DFT results

hybrid DFT (HSE06) predicts that Hf2S (dihafnium sulfide) (space group P63/mmc) (r2SCAN-optimized geometry) has a ballistic conductance per area (across the (0001) plane) of 0.233 ×10¹⁵ S/m², a ballistic conductance per area (across the (10-10) plane) of 0.274 ×10¹⁵ S/m², a ballistic conductance per area (across the (11-20) plane) of 0.277 ×10¹⁵ S/m² and a ballistic conductance per area (across the (10-11) plane) of 0.277 ×10¹⁵ S/m². ωB97M-V/C-PCM//B3LYP-D4 predicts that the aqueous oxidation of the Ga-As bond of Ga(OH)2(H2O)-AsH2 (a cluster model of GaAs) by HO2⁻ (3 further explicit waters, etchant at 1 mol/L, multistep oxidation) (remark: this method missed its lab check; includes the metal's uptake of water; the metal may hold too few waters) has a Gibbs energy of the reactant complex relative to the separated reactants (25 °C) of -61.8 kJ/mol, a Gibbs energy of the first intermediate relative to the separated reactants (with the bond whole and no new group other than water on the metal after the oxidant has split, 25 °C) of -282.8 kJ/mol, a Gibbs energy of the second transition state relative to the separated reactants (Ga-O forms, 25 °C) of -258.0 kJ/mol, a Gibbs energy of the second intermediate relative to the separated reactants (with the bond whole and a new group other than water on the metal after the oxidant has split, 25 °C) of -263.4 kJ/mol, a Gibbs energy of the third transition state relative to the separated reactants (Ga-As breaks and 2 H transfers, 25 °C) of -244.3 kJ/mol and a Gibbs energy of the product complex relative to the separated reactants (25 °C) of -364.4 kJ/mol. a mean-field microkinetic model on RPBE//rev-vdW-DF2 (worse than guessing on published processes) predicts that the Mo(PhEt)2/purge/CH3OH/purge sequence for thermal Mo ALD on Mo(110) (doses: 10 Pa for 2 s then 100 Pa for 10 s, with 5 s purges, PhEt: ethylbenzene) (remark: this model missed its lab check; the model has no sink for the precursor's carbon, so any that stays limits growth; saturation is unsure, as dense layers rebuild the surface; no growth of Mo, with solid Mo2C favoured; that may be false, as this functional puts deposition too far uphill) has a net Mo growth per cycle (100 °C) of 0.00 atoms/nm², a net Mo growth per cycle (200 °C) of 0.00 atoms/nm², a net Mo growth per cycle (300 °C) of 0.00 atoms/nm² and a net Mo growth per cycle (400 °C) of 0.00 atoms/nm². ωB97M-V/SMD//B3LYP-D4 with no outer waters predicts that [Ba(H2O)9]²⁺(aq) + Cl⁻(aq) ⇌ [BaCl(H2O)7]⁺(aq) + 2 H2O (remark: this method missed its lab check; the method's mean absolute error on like measurements is 8.1 log units) has a log10 of the binding constant at 25 °C of 4.1 and a standard Gibbs energy of reaction at 25 °C of -23.6 kJ/mol. r2SCAN + harmonic transition-state theory gives an added carbon atom in amorphous TaN (averaged over structural models, excluding tunneling) (remark: not checked against measurements; a most stable site has a host atom moved to another place, and a lower one may have been missed; leaves out a cell with no converged saddle; for H in metallic glasses such barriers are mostly above the measured ones; a learned potential made the glass; may be off by several orders of magnitude) a log10 of the diffusivity in m²/s (25 °C) of -70.9, a log10 of the diffusivity in m²/s (100 °C) of -57.9 and a log10 of the diffusivity in m²/s (400 °C) of -35.0. rev-vdW-DF2//r2SCAN+rVV10 gives the etch step (*N)2(*NH)Si(SH) + HF(g) + H2O(g) → (*N)2(*NH)SiF + H2O(g) + H2S(g) (HF replacing SH, with H2O as the proton's relay) on β-Si3N4(0001) with 6.0 NH2 and 6.0 NH per nm² (1.50 nm² cell) (remark: r2SCAN+rVV10 missed its lab check on barriers; a barrierless path may exist; a higher saddle may lie on the way) a transition-state energy (relative to the separated reactants) of 0.54 eV and a reverse barrier (from the adsorbed products) of 1.94 eV. harmonic transition-state theory on r2SCAN+rVV10//rev-vdW-DF2 predicts that the reaction Rh(C2H4)2(acac)* → Rh(C2H4)(acac)* + C2H4* on Rh(111) (acac: acetylacetonate) (remark: the same calculation in rev-vdW-DF2 missed its lab check on barriers; it probably has a faster way to split; DFT didn't follow the whole path; the slab's lower magnetic state isn't used) has a log10 of the forward rate constant in s⁻¹ (200 °C) of 8.7, a log10 of the forward rate constant in s⁻¹ (300 °C) of 9.4, a log10 of the forward rate constant in s⁻¹ (400 °C) of 10.0, a log10 of the backward rate constant in s⁻¹ (300 °C, per site at unit coverages) of 6.0 and a log10 of the reaction probability per collision from the gas (300 °C) of 0.0. detailed balance with unit sticking on optB88-vdW//rev-vdW-DF2 gives CH3CH2CHCH2 adsorbate on PtSi(011) with Si termination, indexed with axes b < a < c (remark: the same calculation in rev-vdW-DF2 missed its lab check on binding energies) a log10 of the desorption rate constant in s⁻¹ (200 °C) of -0.6, a log10 of the desorption rate constant in s⁻¹ (300 °C) of 2.7 and a log10 of the desorption rate constant in s⁻¹ (400 °C) of 4.9. r2SCAN ΔSCF gives a Ga atom (with a share of the trapped electrons; neighbours O at 1.86, 1.90 and 1.91 Å; nearest metal In at 2.60 Å; 3.02 Å from the defect) at an O vacancy holding one H (charge -1; as H on metal; the missing O was bonded to 1 In, 1 Ga and 1 Zn; nearest metals Ga at 1.7 Å, In at 2.1 Å, Zn at 2.5 Å, Ga at 2.9 Å and Ga at 3.1 Å) in a-InGaZnO (In:Ga:Zn = 1:2:1) (remark: not checked against measurements; a learned potential made the glass; it may ionize in a larger cell; metals trap two of the electrons, and in HSE06 such forms are almost never as stable as charge +1; without the cell's charged background, about 0.2 eV higher per unit of positive charge) a core-level Ga 2p binding-energy shift (relative to its element's mean in the defect-free film) of -1.05 eV. scalar-relativistic PBE0 predicts that the Rb + Os system (two neutral atoms in free space) (lowest state found, referenced to the free atoms) (remark: not checked against measurements; lacks spin-orbit coupling, which matters here) has an interaction energy (1.8 Å apart) of 5.619 eV, an interaction energy (2 Å apart) of 2.176 eV, an interaction energy (2.2 Å apart) of 0.386 eV, an interaction energy (2.4 Å apart) of -0.511 eV and an interaction energy (2.6 Å apart) of -1.017 eV. hybrid DFT (HSE06) predicts that polar orthorhombic ZrO2 whose cation sites are 6.25% La and 3.12% Si, with 1.56% of the O sites vacant to compensate (zero stress, single Zr29La2SiO63 SQS, single domain, axis 1 ∥ long axis, axis 3 ∥ P (fluorite reference)) (remark: not checked against measurements; the polar phase is strongly distorted) has an elastic constant C11 of 269 GPa, an elastic constant C22 of 360 GPa, an elastic constant C33 of 365 GPa, an elastic constant C23 of 124 GPa, an elastic constant C13 of 89 GPa and an elastic constant C12 of 103 GPa. ωB97M-V/C-PCM//B3LYP-D4 with no outer waters gives the aqueous equilibrium [Ru(H2O)6]³⁺ + F⁻ ⇌ [RuF(H2O)5]²⁺ + H2O (remark: the same calculation in ωB97M-V/SMD missed its lab check) a log10 of the binding constant at 25 °C of 28.1.